Calculated properties

Crystal	Symmetry	Theory	Absorption cross section per unit volume of a small sphere in water from 400 to 700 nm [μm²/μm³]	Absorption cross section per unit volume of a small sphere in water from 700 to 1350 nm [μm²/μm³]
ScCuSi	Pnma	DFT-r2SCAN	15	4.5
Mg4Pd5Sb4	R3m	DFT-r2SCAN	19	11
Y4TaN5	I4, No. 79	DFT-r2SCAN	19	23
Mg4RuIrGe2	P-6m2	DFT-r2SCAN	20	5.3